Formula & Symmetry & Case & Method & Result \\
\hline
ZrCo2Al & No. 225 & point defect Hf_{Zr}, 1 out of 8 & DFT (LDA) & density of states N(E) averaged over approximately EF ± 0.4 eV 0.713 states/eV per atom; spin polarization around the Fermi energy 13.26 %; net magnetic moment of the simulation cell (spin only) 5.38 μ_B; maximum spin magnetic moment on a single atom 0.368 μ_B \\
Ca2PdZn4Si3 & P-4m2 & Ga substituting for Zn (site 3 of 3), 1 in 12 & hybrid DFT (HSE06) & density of states N(E) averaged over approximately EF ± 0.4 eV 0.236 states/eV per atom \\
Sn5Ge4Si & No. 8 & point defect Sb_{Sn} (site 5 of 5), x_Sb = 10% & HSE12s & density of states N(E) averaged over approximately EF ± 0.4 eV 0.232 states/eV per atom \\
Ca2RhPt3Sn4 & No. 115 & point defect Rh_{Pt}^0 (4-fold site), cell size N_atoms = 30 & hybrid DFT (HSE06) & density of states N(E) averaged over approximately EF ± 0.4 eV 0.325 states/eV per atom \\
PtPd14Bi & No. 38 & point defect V_{Pd}^0 (site 5 of 7), cell size N_atoms = 32 & hybrid DFT (HSE06) & density of states N(E) averaged over approximately EF ± 0.4 eV 1.035 states/eV per atom \\
Zr3Ir & No. 223 & - & hybrid DFT (HSE06) & density of states N(E) averaged over approximately EF ± 0.4 eV 0.893 states/eV per atom \\
Ta2CN & Cmc21 & - & rev-vdW-DF2 & density of states N(E) averaged over approximately EF ± 0.4 eV 0.510 states/eV per atom \\
La2Rh3Al & R-3m & - & LDA (VWN) & density of states N(E) averaged over approximately EF ± 0.4 eV 0.442 states/eV per atom \\